First-principles data

CsBaF3 in Pnma by r²SCAN -> volume 24.6 A^3/atom
2H-NbSe2 in P63/mmc by r²SCAN+rVV10 -> interlayer sliding barrier 1.88 meV/Å^2, interlayer slip barrier (harder-to-shear interface if there are two) 1.88 meV/Å^2
CdBe2S3 in Cmc21 by HSE06 -> calculated Eg (direct) 4.25 eV
Al2CO (100) in Pna21 by r²SCAN (remark: on (100), with the saddle 1.48 eV below the gas) -> energy barrier for dissociating gaseous NH3 on the surface (r²SCAN) 0.00 eV